First-principles data

r2SCAN+SOC predicts that SrMg2InSn (I4mm) (remark: doubtful: it includes the strain energy of another functional's geometry) has a formation energy of -0.48 eV/atom. PBEsol gives AgCo4MnTe5Se3 (Cm) a formation energy of -0.20 eV/atom. PBEsol predicts that Mo2HfTaC2N2 (C2/m) has a formation energy of -0.66 eV/atom. LDA predicts that Mn2As2Se5S3 (P1) (remark: doubtful: it includes the strain energy of another functional's geometry) has a formation energy of -0.30 eV/atom. SevenNet-l3i5 (machine-learned potential) gives Ag5Zn2Ga4 (C2/m) a formation energy of -0.02 eV/atom. r²SCAN gives K3NbO2SeS (Cm) a formation energy of -1.94 eV/atom. PBEsol gives Fe3AlGe (R-3m) a formation energy of -0.20 eV/atom. rev-vdW-DF2 predicts that Mg3Ag4Al (I4/mmm) has a formation energy of -0.23 eV/atom. HSE06 gives MgGa2Se2Te2 (C2) a formation energy of -0.76 eV/atom. HSE06 predicts that YbCeSe3 (Cmcm) (remark: doubtful: it includes the strain energy of another functional's geometry) has a formation energy of -1.88 eV/atom. r²SCAN predicts that Ti2PtAl3 (P63/mmc) (remark: doubtful: it includes the strain energy of another functional's geometry) has a formation energy of -0.77 eV/atom. PET-OMAD-S (machine-learned potential) gives Au2Pd3Sn2 (C2/m) a formation energy of -0.36 eV/atom.